crystal; space group; system; method; remark; result
Zn2Mg2CdSe5; R3m; -; SevenNet-l3i5 (machine-learned potential); -; cell volume per atom 26 Å³/atom
SnCu2Sb; R-3m; -; MACE-MPA-0 (machine-learned potential); -; cell volume per atom 20 Å³/atom
ReNbTa2; Fm-3m; -; r²SCAN; -; "D_calc 15.76 g/cm^3; nearest-neighbor distance averaged over all atoms 2.799 angstrom; a 6.465 angstrom; mean bond length between the Re site and its 8 nearest neighbours 2.799 angstrom"
BeSnSeTe; P63mc; -; BEEF-vdW; without LO-TO splitting; highest optical phonon frequency at Γ 448 1/cm
AlB4P4Sb; I-4; -; r²SCAN; -; "hole effective mass mh* harmonically averaged over directions 0.366 m_0; polycrystalline shear modulus in the Voigt-Reuss-Hill approximation 112.5 GPa; aggregate Young's modulus Y (VRH) 263.7 GPa; single-crystal elastic constant C11 264.6 GPa; single-crystal elastic constant C12 57.35 GPa"
Sn2Ge2SSe3; R3m; -1.5% uniaxial strain along [11-20]; PBEsol; "doubtful: it relaxed to a cell whose proportions differ from the given one's by over 8%; without LO-TO splitting"; highest optical phonon frequency at Γ 220 1/cm
Pb4SSe2Te; R3m; +1.5% biaxial strain in the (11-20) plane; vdW-DF-C09; -; cell volume per atom 30 Å³/atom
ZnIr2Y; R3m; -; PBEsol; -; "electronic density of states near the Fermi level (within about 0.2 eV) 0.674 states/eV per atom; Fermi velocity averaged over the Fermi surface 3.165 10⁵ m/s; polycrystalline shear modulus in the Voigt-Reuss-Hill approximation 48.82 GPa; aggregate Young's modulus Y (VRH) 129.8 GPa; single-crystal elastic constant C11 286.7 GPa; single-crystal elastic constant C12 182.6 GPa"